{"formula": "K2NiF4-type La2NiO4", "xc": "MN15-L", "magnetization M [μB per atom]": 0.00}
{"formula": "triclinic Cl2PtS", "sg": "P-1, No. 2", "case": "(100) plane strained biaxially by +1.2%", "xc": "LDA", "theoretical bandgap energy [eV]": 1.62}
{"formula": "trigonal CdPbSe2", "sg": "P3m1, No. 156", "xc": "r²SCAN", "hole effective mass (harmonic mean over directions) [mₑ]": 1.059}
{"formula": "orthorhombic Al2CoPd6", "sg": "Fmmm, No. 69", "case": "(001) plane strained biaxially by +2%", "xc": "vdW-DF-C09", "density of states within about 0.2 eV of the Fermi energy [states/eV per atom]": 0.857, "degree of spin polarisation around E_F [%]": -62.48, "highest spin magnetic moment among all atomic sites [Bohr magnetons]": 1.688}